Computed values

According to r²SCAN, ZrV<sub>2</sub>O<sub>4</sub> [Imma] has a lowest q = 0 optical phonon frequency ν<sub>opt</sub> (minus sign if imaginary) of 35.35 1/cm.

At the r2SCAN+D3(BJ) level, ordered GaTe₀.₂₅Se₀.₂₅S₀.₅ [Cm, monoclinic] (+2% biaxial strain in the (100) plane) shows a lowest q = 0 optical phonon frequency ν<sub>opt</sub> (minus sign if imaginary) of 60.33 1/cm.